## NaTbO2 [I41/amd]
DFT (r2SCAN) results
remark: 4f moments left out
net magnetization: 0.00 μB per atom

## RbRu3O6 [P-1]
r²SCAN+rVV10 results
net magnetization: 0.00 μB per atom